| Crystal | Space group | Case | Theory | Remark | Result |
|---|---|---|---|---|---|
| Ge6Si5C3 | Cm | - | PET-OMAD-S (machine-learned potential) | - | lowest optical phonon at the zone centre (negative if imaginary) 69.50 cm⁻¹ |
| Bi5SeS4 | Immm | - | PET-OMAD-S (machine-learned potential) | - | lowest optical phonon at the zone centre (negative if imaginary) -76.65 cm⁻¹ |
| Al8P2As4BiSb | I-42m | - | GFN1-xTB (tight binding) | - | lowest optical phonon at the zone centre (negative if imaginary) -28.38 cm⁻¹ |
| Tl3ScC3 | P63/mmc | - | PET-OMat-S (machine-learned potential) | - | lowest optical phonon at the zone centre (negative if imaginary) -160.1 cm⁻¹ |
| AgCo3Ir | R3m | - | SevenNet-l3i5 (machine-learned potential) | - | lowest optical phonon at the zone centre (negative if imaginary) 47.38 cm⁻¹ |
| SnCuAu2 | Fm-3m | at 6 GPa | r²SCAN | - | lowest optical phonon at the zone centre (negative if imaginary) 87.57 cm⁻¹ |
| BaMnAs | P4/nmm | - | SevenNet-0 (machine-learned potential) | doubtful: it relaxed to a cell whose proportions differ from the given one's by over 8% | lowest optical phonon at the zone centre (negative if imaginary) 38.92 cm⁻¹ |
| Ni4CoW3 | P4/mmm | - | PET-OMat-S (machine-learned potential) | - | lowest optical phonon at the zone centre (negative if imaginary) 64.20 cm⁻¹ |
| AlB2-type CrB2 | - | -1.5% (0001) biaxial strain | DFT-LDA | - | lowest optical phonon at the zone centre (negative if imaginary) 442.1 cm⁻¹ |
| InScAl2N4 | P3m1 | - | GGA-PBEsol | - | lowest optical phonon at the zone centre (negative if imaginary) 74.26 cm⁻¹; mean electronic relative permittivity 5.980; long-wavelength refractive index (mean over directions) 2.445 |
| TiNi5As | P4/mmm | - | PET-OMat-S (machine-learned potential) | - | lowest optical phonon at the zone centre (negative if imaginary) 147.2 cm⁻¹ |
| C32H30O8S2 | P-1 | at 0.5 GPa | r²SCAN+D3(BJ) | - | lowest optical phonon at the zone centre (negative if imaginary) 36.77 cm⁻¹ |
| Cd3Ni9CN2 | P-3m1 | - | SevenNet-0 (machine-learned potential) | - | lowest optical phonon at the zone centre (negative if imaginary) 58.44 cm⁻¹ |
| SiHBr3 | P63 | at 4 GPa | r²SCAN+D3(BJ) | - | lowest optical phonon at the zone centre (negative if imaginary) 59.69 cm⁻¹ |
| KHCl2 | P21/m | - | BEEF-vdW | - | lowest optical phonon at the zone centre (negative if imaginary) 31.49 cm⁻¹ |
| HgCdSTe | R3m | +2% biaxial strain in the (0001) plane, other dimensions held | Stillinger-Weber (force field) | - | lowest optical phonon at the zone centre (negative if imaginary) 55.15 cm⁻¹ |
| Al3TeSe2 | C2/m | - | PET-OMat-S+D3(BJ) (machine-learned potential) | - | lowest optical phonon at the zone centre (negative if imaginary) 47.07 cm⁻¹ |
| C5H5BrClN | Pca21 | at 1.5 GPa | rVV10 | - | lowest optical phonon at the zone centre (negative if imaginary) 14.16 cm⁻¹ |
| CuBGeS4 | I-4 | - | PET-MAD-S 1.6 (machine-learned potential) | - | lowest optical phonon at the zone centre (negative if imaginary) 108.6 cm⁻¹ |
| InPd2Zn | P4/mmm | - | GAM | - | lowest optical phonon at the zone centre (negative if imaginary) 116.6 cm⁻¹ |
| HfTiNbPb | P4mm | - | PET-MAD-S 1.6 (machine-learned potential) | - | lowest optical phonon at the zone centre (negative if imaginary) 96.90 cm⁻¹ |
| C4I2F6Te | C2/c | - | r²SCAN+D4 | - | lowest optical phonon at the zone centre (negative if imaginary) 22.48 cm⁻¹; mean electronic relative permittivity 3.297; long-wavelength refractive index (mean over directions) 1.816 |
| ZnCd2Mg2Te5 | Imm2 | - | PET-OMat-S (machine-learned potential) | - | lowest optical phonon at the zone centre (negative if imaginary) 29.22 cm⁻¹ |
| TiVB6 | Cm | - | GGA-PBEsol | - | lowest optical phonon at the zone centre (negative if imaginary) 330.4 cm⁻¹ |